Relaxed structures from a DFT study of these cases:
- an O vacancy with added NH near the interface of SiO2 on the polar faces of 4H-SiC
- an O vacancy near the interface of SiO2 on the polar faces of 4H-SiC

They can include metastable forms and reference structures, such as a clean host or a free molecule. Learned potentials proposed many of the starting structures, and made any amorphous part.

A periodic cell (C91H9NO62Si120, charge -2), relaxed in r2SCAN:
283
Lattice="11.0972 0 0 -0.4268 11.089 0 -0.8096 0.6209 25.9901" pbc="T T T"
Si 0.584 3.753 0.484
C 4.048 4.661 0.527
C 1.895 2.392 0.625
C 4.922 1.643 0.652
C 9.917 3.061 0.666
C 6.142 6.875 0.721
C 3.154 7.646 0.672
C 8.258 9.044 0.719
C 10.823 0.149 0.754
C 7.913 1.033 0.794
C 7.007 3.907 0.818
C 9.205 6.055 0.786
C 0.165 8.321 0.828
C 5.284 9.826 0.798
C 2.289 10.587 0.757
C 1.059 5.423 0.893
Si 3.589 2.928 1.226
Si 2.709 5.871 1.248
Si 5.716 5.143 1.323
Si 7.869 7.314 1.337
Si 7.01 10.331 1.304
Si 1.43 0.728 1.363
Si 6.571 2.192 1.388
Si 8.739 4.327 1.387
Si -0.17 6.56 1.423
Si 4.855 8.097 1.353
Si 1.872 8.84 1.36
Si 9.976 9.528 1.383
Si 4.009 11.059 1.363
Si 9.625 1.424 1.474
C 3.604 2.922 3.16
C 5.725 5.135 3.225
C 2.795 5.879 3.208
C 7.876 7.333 3.234
C 4.877 8.094 3.242
C 7.022 10.327 3.216
C 4.02 11.056 3.249
C 1.453 0.701 3.253
C 9.592 1.422 3.322
C 6.575 2.175 3.27
C 8.736 4.373 3.268
C -0.244 6.609 3.312
C 1.895 8.83 3.251
C 9.988 9.553 3.269
C 0.613 3.631 3.368
Si 3.164 1.209 3.847
Si 2.289 4.147 3.804
Si 6.591 8.584 3.84
Si 6.156 0.449 3.868
Si 0.21 1.971 3.901
Si 8.298 2.66 3.89
Si 5.287 3.411 3.85
Si 10.477 4.845 3.871
Si 7.446 5.605 3.854
Si 4.452 6.363 3.866
Si 1.488 7.079 3.856
Si 9.585 7.822 3.891
Si 3.597 9.325 3.87
Si 0.611 10.06 3.873
Si 8.723 10.789 3.892
C 6.162 0.436 5.769
C 3.176 1.194 5.767
C 0.189 1.894 5.814
C 8.296 2.652 5.784
C 5.308 3.402 5.762
C 2.358 4.148 5.761
C 10.427 4.883 5.791
C 7.442 5.616 5.76
C 4.468 6.37 5.773
C 1.49 7.092 5.769
C 9.576 7.837 5.788
C 6.59 8.584 5.751
C 3.605 9.323 5.776
C 0.618 10.049 5.782
C 8.717 10.779 5.786
Si 0.636 3.646 6.344
Si 1.469 0.689 6.403
Si 9.582 1.415 6.389
Si 6.584 2.16 6.377
Si 3.605 2.919 6.39
Si 8.733 4.386 6.376
Si 5.733 5.131 6.372
Si 2.764 5.859 6.386
Si -0.225 6.596 6.371
Si 7.865 7.346 6.367
Si 4.887 8.088 6.383
Si 1.901 8.814 6.389
Si 10.005 9.556 6.397
Si 7.014 10.298 6.394
Si 4.027 11.048 6.39
C 1.481 0.687 8.309
C 9.573 1.41 8.276
C 6.581 2.144 8.275
C 3.614 2.901 8.305
C 0.643 3.645 8.262
C 8.728 4.374 8.271
C 5.73 5.127 8.267
C 2.76 5.863 8.301
C -0.214 6.604 8.265
C 7.861 7.349 8.256
C 4.888 8.086 8.288
C 1.906 8.818 8.295
C 10.011 9.557 8.296
C 7.015 10.299 8.3
C 4.033 11.04 8.301
Si 6.995 3.874 8.85
Si 9.164 6.13 8.835
Si 7.875 0.937 8.921
Si 4.882 1.67 8.944
Si 1.906 2.421 8.925
Si 10.043 3.126 8.854
Si 4.033 4.625 8.923
Si 1.051 5.361 8.909
Si 6.165 6.848 8.898
Si 3.187 7.585 8.923
Si 0.198 8.319 8.907
Si 8.298 9.064 8.908
Si 5.309 9.804 8.928
Si 2.33 10.542 8.923
Si -0.663 11.287 8.914
C 10.054 3.11 10.728
C 6.987 3.861 10.709
C 9.163 6.133 10.694
C 7.88 0.937 10.844
C 1.909 2.424 10.847
C 4.04 4.624 10.842
C 1.053 5.357 10.835
C 6.168 6.844 10.804
C 3.195 7.585 10.839
C 0.196 8.312 10.809
C 8.299 9.06 10.813
C 5.312 9.801 10.843
C 2.329 10.539 10.821
C -0.665 11.29 10.818
C 4.884 1.664 10.884
Si 8.735 4.367 11.115
Si 1.475 0.691 11.422
Si 5.773 5.105 11.401
Si -0.255 6.575 11.405
Si 7.884 7.313 11.399
Si 1.899 8.815 11.431
Si 10.016 9.558 11.409
Si 7.025 10.293 11.45
Si 9.59 1.44 11.463
Si 6.608 2.177 11.463
Si 3.604 2.913 11.506
Si 0.606 3.636 11.464
Si 2.766 5.859 11.46
Si 4.903 8.076 11.472
Si 4.023 11.013 11.487
C 8.743 4.349 12.844
C 1.48 0.688 13.288
C 5.82 5.09 13.289
C -0.281 6.545 13.315
C 7.905 7.282 13.303
C 1.883 8.808 13.313
C 10.02 9.57 13.286
C 7.027 10.288 13.344
C 6.624 2.185 13.407
C 0.57 3.636 13.43
C 2.789 5.872 13.374
C 4.923 8.067 13.424
C 4.022 10.992 13.416
C 9.589 1.463 13.457
C 3.589 2.928 13.479
Si 7.641 5.45 13.816
Si 8.36 2.89 13.902
Si 10.2 4.805 13.868
Si 4.56 6.311 13.935
Si 1.424 7.083 13.909
Si 9.601 7.825 13.862
Si 0.621 10.055 13.903
Si 6.174 0.432 13.97
Si 3.167 1.156 13.982
Si 0.231 1.885 14.014
Si 5.352 3.422 13.978
Si 2.258 4.204 14.042
Si 6.667 8.536 13.978
Si 3.562 9.23 14.044
Si 8.733 10.787 13.95
C 8.723 4.42 15.17
H 1.261 7.156 15.356
O 9.546 7.951 15.497
O 6.064 0.399 15.587
O 2.963 1.03 15.62
O 5.514 3.632 15.615
O 4.806 6.18 15.569
O 6.993 8.566 15.617
O 0.674 10.215 15.555
O 8.736 10.523 15.588
O 0.439 1.666 15.682
O 2.026 4.483 15.662
O 3.34 8.965 15.671
Si 8.492 9.009 16.148
Si 1.537 0.544 16.247
H 8.703 4.46 16.256
Si 5.206 4.931 16.533
Si 6.248 0.706 17.143
H 10.416 1.724 17.095
Si 2.422 5.147 17.087
O 2.45 6.762 17.092
Si 3.096 8.253 17.12
O 7.466 1.751 17.299
O 3.903 4.602 17.431
O 4.912 1.4 17.75
O 6.305 5.288 17.659
O 8.764 8.939 17.717
O 4.56 8.161 17.789
O 10.023 1.474 17.944
O 6.124 10.368 17.864
O 1.217 11.483 17.851
O 2.112 9.099 18.088
O 1.507 4.579 18.286
Si 8.618 2.104 18.379
O 8.734 3.727 18.495
Si 5.602 9.041 18.642
O 8.966 6.438 18.668
Si 8.409 7.943 18.936
Si 1.485 10.308 18.97
Si 4.596 2.186 19.134
O 6.795 8.03 19.054
O 3.041 2.595 19.215
Si 5.926 5.012 19.254
O 5.545 3.449 19.373
Si 8.741 5.031 19.462
Si 1.927 3.692 19.59
O 0.09 9.964 19.699
O 8.165 1.392 19.759
H 4.876 5.892 19.752
O 4.864 9.546 19.97
O 0.58 2.935 20.071
O 7.275 5.194 20.132
O 2.522 10.665 20.181
O 4.983 1.151 20.301
O 9.078 8.511 20.273
O 9.863 4.804 20.589
Si 4.076 10.751 20.686
O 2.499 4.67 20.78
Si -0.994 9.615 20.858
Si -0.442 3.519 21.201
Si 8.684 1.111 21.268
O 9.239 10.907 21.304
O 9.597 2.402 21.643
O 1.016 6.635 21.747
Si 1.708 5.211 22.106
O -0.261 8.932 22.125
O 7.356 0.91 22.183
O 4.544 10.635 22.225
O 0.546 4.09 22.343
Si 0.125 7.511 22.799
O 9.875 6.66 23.144
Si 5.633 11.522 23.07
O 2.538 5.458 23.471
O 5.21 1.595 23.751
O 8.236 4.399 24
O 1.087 7.749 24.087
O 9.451 1.961 24.242
O 4.094 3.696 24.248
O 2.689 1.5 24.332
Si 9.361 5.614 24.306
O 5.046 6.008 24.31
O 3.872 8.185 24.304
O 6.642 8.248 24.311
O 2.183 10.023 24.302
O 8.715 10.329 24.349
O 6.168 10.663 24.306
O -0.051 11.409 24.312
H 0.454 5.05 24.425
Si 3.665 5.175 24.64
N -0.415 4.639 24.736
Si 4.099 2.191 24.758
Si 2.351 8.497 24.814
Si 5.272 7.524 24.854
Si 7.306 9.666 24.866
Si 1.449 11.314 24.904
Si 9.556 11.661 24.885
Si 8.518 3.097 24.973
O 8.604 6.662 25.325
O 7.209 2.116 25.368
H 1.245 2.782 25.551
H 6.221 4.515 25.714
H -0.664 8.875 25.723
H 4.446 10.445 25.694

A periodic cell (C91H9NO62Si120), relaxed in r2SCAN:
283
Lattice="11.0972 0 0 -0.4268 11.089 0 -0.8096 0.6209 25.9901" pbc="T T T"
C 4.051 4.637 0.502
C 4.928 1.634 0.642
C 3.165 7.625 0.623
C 7.955 1.039 0.731
C 0.99 5.3 0.731
C 6.154 6.862 0.692
C 8.272 9.027 0.694
C 10.845 0.113 0.757
C 1.88 2.38 0.758
C 10.004 3.053 0.777
C 7.027 3.89 0.772
C 9.187 6.064 0.801
C 0.18 8.289 0.794
C 5.299 9.815 0.777
C 2.312 10.561 0.752
Si 3.62 2.895 1.232
Si 2.747 5.859 1.191
Si 6.592 2.175 1.344
Si 5.734 5.13 1.29
Si 7.855 7.318 1.341
Si 4.873 8.085 1.327
Si 1.89 8.819 1.337
Si 7.029 10.32 1.265
Si 1.453 0.661 1.377
Si 0.6 3.587 1.375
Si 8.735 4.318 1.383
Si -0.214 6.577 1.421
Si 9.98 9.498 1.369
Si 4.029 11.042 1.356
Si 9.628 1.367 1.488
C 2.754 5.842 3.134
C 6.591 2.15 3.231
C 3.616 2.896 3.159
C 5.726 5.11 3.191
C 7.874 7.316 3.226
C 4.876 8.07 3.212
C 1.902 8.803 3.227
C 7.031 10.309 3.186
C 4.031 11.034 3.236
C 1.465 0.665 3.257
C 9.598 1.385 3.324
C 0.614 3.6 3.261
C 8.733 4.355 3.257
C -0.222 6.567 3.279
C 9.997 9.518 3.252
Si 5.306 3.385 3.839
Si 2.335 4.122 3.819
Si 7.437 5.592 3.849
Si 4.448 6.34 3.825
Si 1.494 7.07 3.848
Si 6.59 8.569 3.83
Si 6.168 0.427 3.856
Si 3.181 1.176 3.853
Si 0.206 1.892 3.918
Si 8.296 2.631 3.885
Si 10.444 4.84 3.886
Si 9.582 7.8 3.88
Si 3.604 9.305 3.86
Si 0.616 10.023 3.876
Si 8.724 10.748 3.892
C 5.31 3.379 5.741
C 2.34 4.123 5.733
C 7.44 5.594 5.742
C 4.453 6.342 5.729
C 1.491 7.072 5.745
C 6.588 8.563 5.732
C 6.167 0.415 5.75
C 3.181 1.171 5.757
C 0.198 1.893 5.794
C 8.295 2.63 5.767
C 10.441 4.847 5.767
C 9.583 7.805 5.765
C 3.605 9.302 5.756
C 0.619 10.027 5.771
C 8.722 10.753 5.775
Si 1.479 0.666 6.402
Si 9.576 1.393 6.385
Si 6.583 2.136 6.376
Si 3.61 2.891 6.385
Si 0.637 3.626 6.38
Si 8.726 4.359 6.371
Si 5.728 5.109 6.36
Si 2.76 5.842 6.381
Si -0.219 6.576 6.37
Si 7.863 7.326 6.36
Si 4.883 8.066 6.37
Si 1.905 8.796 6.388
Si 10.008 9.529 6.396
Si 7.013 10.276 6.393
Si 4.034 11.024 6.388
C 8.729 4.358 8.25
C 5.725 5.112 8.245
C -0.215 6.582 8.248
C 7.86 7.333 8.238
C 1.477 0.67 8.293
C 9.575 1.391 8.259
C 6.579 2.127 8.26
C 3.611 2.886 8.286
C 0.642 3.628 8.26
C 2.757 5.842 8.281
C 4.885 8.065 8.267
C 1.905 8.797 8.28
C 10.009 9.535 8.282
C 7.012 10.28 8.286
C 4.033 11.021 8.287
Si 6.991 3.858 8.841
Si 9.16 6.115 8.831
Si 7.872 0.918 8.918
Si 4.881 1.652 8.94
Si 1.907 2.401 8.927
Si 10.037 3.107 8.854
Si 4.032 4.609 8.92
Si 1.051 5.347 8.913
Si 6.162 6.832 8.891
Si 3.187 7.566 8.919
Si 0.196 8.301 8.904
Si 8.295 9.046 8.906
Si 5.307 9.785 8.923
Si 2.33 10.523 8.918
Si -0.666 11.267 8.911
C 10.048 3.097 10.716
C 6.982 3.85 10.694
C 9.159 6.121 10.681
C 7.876 0.923 10.83
C 1.905 2.41 10.834
C 4.035 4.611 10.829
C 1.049 5.344 10.825
C 6.164 6.831 10.79
C 3.19 7.569 10.826
C 0.191 8.297 10.796
C 8.293 9.046 10.802
C 5.307 9.785 10.829
C 2.325 10.525 10.808
C -0.67 11.275 10.804
C 4.878 1.651 10.871
Si 8.73 4.356 11.112
Si 1.47 0.676 11.417
Si 5.769 5.094 11.398
Si -0.26 6.563 11.406
Si 7.879 7.301 11.397
Si 1.894 8.8 11.426
Si 10.011 9.544 11.405
Si 7.018 10.28 11.447
Si 9.585 1.427 11.459
Si 6.603 2.165 11.457
Si 3.599 2.902 11.505
Si 0.601 3.623 11.463
Si 2.762 5.845 11.462
Si 4.899 8.061 11.47
Si 4.019 10.999 11.484
C 8.736 4.34 12.837
C 1.474 0.679 13.275
C 5.812 5.082 13.28
C -0.288 6.536 13.31
C 7.898 7.273 13.296
C 1.875 8.798 13.303
C 10.014 9.56 13.276
C 7.018 10.281 13.337
C 9.582 1.454 13.44
C 6.617 2.177 13.393
C 0.562 3.627 13.419
C 2.78 5.86 13.37
C 4.916 8.056 13.415
C 4.017 10.981 13.407
C 3.58 2.922 13.47
Si 7.633 5.44 13.811
Si 8.353 2.881 13.894
Si 10.192 4.795 13.864
Si 4.551 6.3 13.934
Si 1.418 7.074 13.908
Si 9.593 7.817 13.861
Si 0.615 10.047 13.897
Si 8.726 10.78 13.941
Si 6.166 0.428 13.972
Si 3.161 1.148 13.971
Si 0.223 1.875 14.003
Si 5.345 3.413 13.973
Si 6.659 8.528 13.975
Si 3.553 9.217 14.041
Si 2.244 4.196 14.052
C 8.716 4.409 15.162
H 1.257 7.149 15.355
O 9.534 7.952 15.494
O 0.67 10.215 15.546
O 6.052 0.43 15.589
O 2.958 1.03 15.604
O 5.506 3.624 15.607
O 4.786 6.164 15.566
O 6.984 8.569 15.61
O 8.731 10.526 15.575
O 0.428 1.663 15.666
O 1.993 4.48 15.671
O 3.324 8.944 15.661
Si 8.483 9.015 16.143
Si 1.532 0.549 16.232
H 8.696 4.45 16.248
Si 5.182 4.914 16.532
Si 6.218 0.747 17.15
H 10.397 1.746 17.103
Si 2.396 5.133 17.107
O 2.437 6.749 17.108
Si 3.076 8.245 17.12
O 7.445 1.784 17.313
O 3.877 4.57 17.424
O 6.274 5.282 17.661
O 8.75 8.969 17.712
O 4.883 1.456 17.75
O 4.539 8.176 17.791
O 1.226 11.51 17.833
O 6.076 10.406 17.874
O 10.01 1.529 17.964
O 2.089 9.107 18.073
O 1.496 4.578 18.334
Si 8.599 2.157 18.384
O 8.721 3.779 18.51
Si 5.574 9.065 18.641
O 8.949 6.487 18.696
Si 8.387 7.992 18.942
Si 1.476 10.329 18.944
O 6.775 8.064 19.051
Si 4.559 2.214 19.15
O 2.995 2.598 19.285
Si 5.884 5.04 19.258
O 5.491 3.483 19.419
Si 8.703 5.081 19.477
O 0.057 10.023 19.644
Si 1.885 3.699 19.653
H 4.834 5.934 19.734
O 8.145 1.465 19.777
O 4.844 9.549 19.985
O 7.231 5.233 20.137
O 0.534 2.995 20.207
O 2.5 10.671 20.175
O 4.97 1.159 20.296
O 9.043 8.591 20.278
O 9.808 4.872 20.632
Si 4.054 10.763 20.676
Si 10.084 9.703 20.812
O 2.443 4.656 20.874
Si 8.658 1.175 21.276
Si -0.52 3.606 21.29
O 9.244 10.996 21.302
O 9.518 2.482 21.725
O 1.056 6.712 21.746
O -0.233 9.041 22.07
O 7.343 0.937 22.211
Si 1.653 5.259 22.156
O 4.515 10.666 22.227
O 0.406 4.236 22.492
Si 0.176 7.645 22.744
Si 5.617 11.526 23.068
O 9.937 6.795 23.151
O 2.497 5.498 23.529
O 5.213 1.575 23.826
O 1.132 7.917 24.033
O 8.759 4.461 24.07
O 4.102 3.703 24.218
O 9.757 2.046 24.315
O 5.071 5.996 24.297
O 3.924 8.181 24.263
O 6.671 8.25 24.273
O 2.373 10.116 24.329
O 8.702 10.387 24.326
O 6.154 10.656 24.306
O -0.008 11.251 24.326
O 2.617 1.586 24.363
Si 9.562 5.867 24.428
Si 3.682 5.178 24.612
Si 4.07 2.206 24.749
H 0.747 5.369 24.768
Si 5.314 7.519 24.815
Si 2.429 8.562 24.762
Si 7.313 9.675 24.832
Si 1.49 11.323 24.901
Si 9.625 11.639 24.883
Si 8.778 3.134 25.036
O 7.434 2.14 25.322
N -0.079 5.619 25.289
O 8.554 6.761 25.343
H 0.986 2.993 25.653
H 6.251 4.498 25.667
H -0.648 8.864 25.688
H 4.457 10.447 25.674

A periodic cell (C91H9NO62Si120, charge +1, net moment 1 μB), relaxed in r2SCAN:
283
Lattice="11.0972 0 0 -0.4268 11.089 0 -0.8096 0.6209 25.9901" pbc="T T T"
C 4.057 4.628 0.501
C 4.925 1.629 0.637
C 3.164 7.622 0.623
C 10.845 0.104 0.749
C 7.95 1.033 0.729
C 1.882 2.385 0.746
C 1.001 5.342 0.673
C 6.149 6.856 0.688
C 8.269 9.021 0.69
C 2.311 10.557 0.744
C 10 3.047 0.763
C 7.023 3.881 0.765
C 9.172 6.056 0.802
C 0.181 8.275 0.793
C 5.295 9.811 0.77
Si 3.629 2.889 1.236
Si 2.79 5.857 1.202
Si 6.586 2.167 1.345
Si 5.739 5.126 1.294
Si 7.841 7.321 1.345
Si 4.876 8.084 1.33
Si 1.891 8.817 1.343
Si 7.024 10.314 1.266
Si 1.451 0.65 1.376
Si 0.579 3.535 1.38
Si 8.72 4.31 1.385
Si -0.257 6.586 1.441
Si 9.972 9.493 1.372
Si 4.028 11.038 1.355
Si 9.621 1.351 1.488
C 2.755 5.844 3.127
C 1.464 0.668 3.249
C 6.589 2.148 3.227
C 3.616 2.896 3.155
C 0.616 3.623 3.239
C 5.725 5.109 3.188
C 7.872 7.315 3.223
C 4.875 8.07 3.21
C 1.901 8.805 3.224
C 9.996 9.518 3.249
C 7.03 10.309 3.182
C 4.03 11.033 3.231
C 9.597 1.387 3.318
C 8.729 4.353 3.251
C -0.225 6.567 3.278
Si 5.307 3.384 3.843
Si 2.345 4.125 3.821
Si 4.453 6.342 3.83
Si 6.588 8.57 3.836
Si 6.166 0.426 3.859
Si 3.182 1.175 3.856
Si 0.203 1.888 3.913
Si 8.291 2.629 3.888
Si 10.432 4.845 3.893
Si 7.433 5.593 3.854
Si 1.495 7.075 3.852
Si 9.574 7.805 3.888
Si 3.604 9.306 3.865
Si 0.613 10.024 3.88
Si 8.72 10.748 3.896
C 6.167 0.416 5.748
C 5.309 3.38 5.738
C 2.339 4.125 5.726
C 7.439 5.595 5.74
C 4.452 6.343 5.726
C 1.489 7.073 5.741
C 6.588 8.564 5.731
C 3.181 1.172 5.753
C 0.198 1.902 5.782
C 8.293 2.631 5.763
C 10.439 4.848 5.763
C 9.582 7.806 5.764
C 3.604 9.303 5.754
C 0.618 10.03 5.768
C 8.721 10.755 5.772
Si 1.48 0.669 6.403
Si 9.574 1.396 6.387
Si 6.582 2.136 6.38
Si 3.61 2.892 6.388
Si 0.637 3.63 6.384
Si 8.723 4.36 6.376
Si 5.727 5.11 6.365
Si 2.76 5.844 6.384
Si -0.22 6.578 6.375
Si 7.861 7.326 6.366
Si 4.882 8.067 6.375
Si 1.905 8.799 6.392
Si 10.007 9.532 6.401
Si 7.012 10.277 6.397
Si 4.035 11.025 6.392
C 8.728 4.359 8.248
C 5.724 5.113 8.244
C -0.215 6.583 8.246
C 7.86 7.334 8.237
C 1.476 0.673 8.288
C 9.575 1.394 8.255
C 6.579 2.129 8.259
C 3.611 2.888 8.283
C 0.642 3.63 8.257
C 2.756 5.843 8.278
C 4.884 8.066 8.265
C 1.904 8.799 8.277
C 10.009 9.537 8.28
C 7.012 10.282 8.285
C 4.032 11.023 8.285
Si 6.99 3.86 8.844
Si 9.16 6.116 8.834
Si 7.872 0.92 8.92
Si 4.88 1.654 8.944
Si 1.907 2.404 8.929
Si 10.037 3.109 8.856
Si 4.031 4.611 8.923
Si 1.05 5.349 8.917
Si 6.162 6.833 8.895
Si 3.186 7.568 8.922
Si 0.195 8.303 8.907
Si 8.294 9.048 8.909
Si 5.307 9.786 8.927
Si 2.329 10.525 8.919
Si -0.667 11.268 8.913
C 10.049 3.098 10.715
C 6.982 3.851 10.693
C 9.159 6.122 10.68
C 7.876 0.925 10.828
C 1.905 2.412 10.833
C 4.035 4.612 10.827
C 1.049 5.346 10.824
C 6.164 6.832 10.79
C 3.19 7.57 10.825
C 0.191 8.298 10.795
C 8.293 9.048 10.802
C 5.307 9.787 10.829
C 2.324 10.527 10.805
C -0.67 11.277 10.802
C 4.878 1.653 10.87
Si 8.73 4.357 11.114
Si 1.47 0.678 11.418
Si 5.769 5.095 11.4
Si -0.26 6.564 11.409
Si 7.879 7.302 11.4
Si 1.894 8.802 11.428
Si 10.011 9.546 11.407
Si 7.018 10.282 11.449
Si 9.585 1.429 11.462
Si 6.604 2.166 11.46
Si 3.599 2.904 11.508
Si 0.601 3.625 11.466
Si 2.762 5.847 11.465
Si 4.899 8.063 11.473
Si 4.019 11.001 11.486
C 8.736 4.342 12.838
C 1.474 0.68 13.274
C 5.813 5.083 13.28
C -0.288 6.537 13.31
C 7.898 7.274 13.297
C 1.876 8.799 13.302
C 10.014 9.562 13.276
C 7.019 10.282 13.337
C 9.582 1.456 13.438
C 6.617 2.179 13.392
C 0.563 3.629 13.419
C 2.78 5.861 13.37
C 4.917 8.057 13.415
C 4.017 10.983 13.406
C 3.581 2.923 13.469
Si 7.634 5.441 13.813
Si 8.353 2.882 13.895
Si 10.193 4.796 13.866
Si 4.551 6.301 13.936
Si 1.418 7.076 13.91
Si 9.594 7.819 13.863
Si 0.616 10.048 13.898
Si 8.727 10.782 13.942
Si 6.166 0.43 13.973
Si 3.162 1.15 13.971
Si 0.223 1.877 14.004
Si 5.345 3.414 13.973
Si 6.66 8.53 13.978
Si 3.554 9.219 14.042
Si 2.245 4.197 14.054
C 8.716 4.41 15.163
H 1.258 7.15 15.357
O 9.536 7.955 15.495
O 0.672 10.217 15.545
O 6.052 0.432 15.589
O 2.959 1.033 15.603
O 5.507 3.623 15.607
O 4.787 6.164 15.567
O 6.986 8.572 15.612
O 8.732 10.53 15.575
O 0.427 1.664 15.666
O 1.994 4.48 15.674
O 3.325 8.944 15.66
Si 8.485 9.019 16.145
Si 1.533 0.551 16.23
H 8.696 4.451 16.248
Si 5.184 4.913 16.533
Si 6.221 0.747 17.149
H 10.4 1.74 17.106
Si 2.4 5.133 17.109
O 2.439 6.749 17.11
Si 3.079 8.245 17.119
O 7.446 1.788 17.313
O 3.88 4.569 17.427
O 6.277 5.28 17.663
O 8.755 8.974 17.714
O 1.654 0.425 17.833
O 4.886 1.455 17.756
O 4.543 8.176 17.79
O 6.081 10.408 17.875
O 10.014 1.528 17.968
O 2.093 9.109 18.073
O 1.503 4.581 18.343
Si 8.602 2.158 18.38
O 8.728 3.779 18.515
Si 5.578 9.065 18.638
O 8.955 6.49 18.698
Si 8.391 7.994 18.941
Si 1.481 10.332 18.939
O 6.78 8.067 19.055
Si 4.565 2.214 19.154
O 2.999 2.594 19.294
Si 5.884 5.041 19.258
O 5.492 3.486 19.428
Si 8.702 5.084 19.475
O 0.064 10.025 19.646
Si 1.89 3.695 19.654
H 4.835 5.937 19.735
O 8.146 1.467 19.777
O 4.849 9.549 19.985
O 7.232 5.236 20.139
O 0.537 2.999 20.216
O 2.501 10.673 20.175
O 4.976 1.161 20.303
O 9.05 8.589 20.283
O 9.803 4.879 20.64
Si 4.056 10.762 20.669
Si 10.085 9.709 20.803
O 2.447 4.645 20.889
Si 8.659 1.176 21.272
Si -0.526 3.608 21.286
O 9.248 10.999 21.309
O 9.514 2.486 21.733
O 1.072 6.715 21.75
O -0.231 9.048 22.074
O 7.349 0.936 22.218
Si 1.65 5.251 22.156
O 4.511 10.661 22.227
O 0.391 4.247 22.502
Si 0.196 7.658 22.73
Si 5.616 11.52 23.056
O 9.966 6.792 23.17
O 2.464 5.487 23.559
O 5.217 1.567 23.83
O 8.787 4.448 24.078
O 1.119 7.893 24.057
O 4.098 3.697 24.212
O 9.757 2.033 24.311
O 5.068 5.989 24.292
O 3.919 8.17 24.26
O 6.672 8.237 24.274
O 2.365 10.103 24.32
O 8.702 10.369 24.324
O 6.15 10.648 24.301
O -0.009 11.239 24.32
O 2.614 1.58 24.36
Si 9.516 5.873 24.403
Si 3.681 5.17 24.607
Si 4.07 2.198 24.741
H 0.775 5.441 24.757
Si 5.31 7.512 24.809
Si 2.429 8.555 24.761
Si 7.306 9.669 24.825
Si 1.489 11.315 24.89
Si 9.624 11.62 24.873
Si 8.77 3.104 25.03
O 7.427 2.131 25.318
N -0.053 5.668 25.307
O 8.56 6.769 25.344
H 0.998 2.986 25.64
H 6.243 4.49 25.661
H -0.649 8.849 25.688
H 4.457 10.443 25.667
